Simulation summary

DFT (LDA) run on TiCd2 (space group P6/mmm) finished: DOS within ~0.2 eV of E_F = 0.923 states/eV per atom, average Fermi velocity = 2.994 10⁵ m/s, VRH shear modulus G = 51.39 GPa, VRH-averaged elastic modulus E = 133.2 GPa, elastic stiffness constant C11 = 197.3 GPa, elastic stiffness constant C12 = 90.86 GPa